Within r2SCAN with HSE06's shift, amorphous B50Si50 oxynitride with 50% N (remark: a learned potential made the glass) is found to have a theoretical Tauc bandgap Eg of 4.97 eV and a RI at 633 nm of 1.707.
amorphous Se-As-Te (14 at.% As and 13 at.% Te, balance Se) was studied in r2SCAN with HSE06's shift (remark: a learned potential made the glass; this method failed a lab check: Tauc gap, between like materials), where its theoretical Tauc bandgap Eg equals 1.19 eV.
amorphous indium tin zinc tungsten oxide (In0.41Sn0.23Zn0.22W0.14O1.715) was studied in r2SCAN with HSE06's shift (remark: a learned potential made the glass), where its theoretical Tauc bandgap Eg equals 3.01 eV and its RI at 633 nm equals 2.089.
Within r2SCAN with HSE06's shift, amorphous lanthanum titanium oxide (La0.66Ti0.34O1.67) (remark: a learned potential made the glass) is found to have a theoretical Tauc bandgap Eg of 4.67 eV and a RI at 633 nm of 2.115.
Within r2SCAN with HSE06's shift, amorphous SiAlON (30.2 at.% Si, 11.2 at.% Al, 21.7 at.% O and 36.9 at.% N) (remark: a learned potential made the glass) is found to have a theoretical Tauc bandgap Eg of 4.97 eV and a RI at 633 nm of 1.876.
Within r2SCAN with HSE06's shift, amorphous tantalum tungsten titanium oxide (Ta0.72W0.2Ti0.08O2.56) (remark: a learned potential made the glass) is found to have a theoretical Tauc bandgap Eg of 4.17 eV and a RI at 633 nm of 2.109.
Within r2SCAN with HSE06's shift, amorphous silicon aluminum oxide (Si0.73Al0.27O1.865) (remark: a learned potential made the glass) is found to have a theoretical Tauc bandgap Eg of 6.71 eV and a RI at 633 nm of 1.508.
Within r2SCAN with HSE06's shift, amorphous silicon boron oxide (Si0.76B0.24O1.88) (remark: a learned potential made the glass) is found to have a theoretical Tauc bandgap Eg of 8.23 eV and a RI at 633 nm of 1.467.
Within r2SCAN with HSE06's shift, amorphous SiBaON (36.1 at.% Si, 4 at.% Ba, 26.9 at.% O and 32.9 at.% N) (remark: a learned potential made the glass) is found to have a theoretical Tauc bandgap Eg of 4.92 eV and a RI at 633 nm of 1.815.
Within r2SCAN with HSE06's shift, amorphous Zr61La24Hf15 oxide (remark: a learned potential made the glass) is found to have a theoretical Tauc bandgap Eg of 5.18 eV and a RI at 633 nm of 2.144.
amorphous silicon boron aluminum oxide (Si0.67B0.17Al0.16O1.835) was studied in r2SCAN with HSE06's shift (remark: a learned potential made the glass), where its theoretical Tauc bandgap Eg equals 7.31 eV and its RI at 633 nm equals 1.476.
Within r2SCAN with HSE06's shift, amorphous tantalum lutetium silicon oxide (Ta0.59Lu0.22Si0.19O2.185) (remark: a learned potential made the glass) is found to have a theoretical Tauc bandgap Eg of 4.85 eV and a RI at 633 nm of 1.937.
Within r2SCAN with HSE06's shift, amorphous Si23Te77 (remark: a learned potential made the glass; this method failed a lab check: Tauc gap, between like materials) is found to have a theoretical Tauc bandgap Eg of 0.998 eV.
amorphous HfAlON (30.2 at.% Hf, 9 at.% Al, 34.7 at.% O and 26.1 at.% N) was studied in r2SCAN with HSE06's shift (remark: a learned potential made the glass), where its theoretical Tauc bandgap Eg equals 3.66 eV and its RI at 633 nm equals 2.321.
amorphous Sb34As20Te46 was studied in r2SCAN with HSE06's shift (remark: a learned potential made the glass; this method failed a lab check: Tauc gap, between like materials), where its theoretical Tauc bandgap Eg equals 0.648 eV.
Within r2SCAN with HSE06's shift, amorphous AlMgBaON (32.4 at.% Al, 7.9 at.% Mg, 3.5 at.% Ba, 48.9 at.% O and 7.3 at.% N) (remark: a learned potential made the glass) is found to have a theoretical Tauc bandgap Eg of 4.77 eV and a RI at 633 nm of 1.734.